1. SiH(CH3)3* dissociation into SiH(CH3)2* and CH3* on Cl-precovered Ru(0001) (5.9 Cl/nm²), 1.02 nm² of surface per periodic cell: rev-vdW-DF2 (remark: this method missed its lab check on clean surfaces' barriers; the barrier may be too high, as the path starts above the reactants' lowest state; only an estimate, as no saddle converged; the clean surface's value is doubtful) transition-state energy relative to that on the clean surface, both referenced to the gas phase -0.37 eV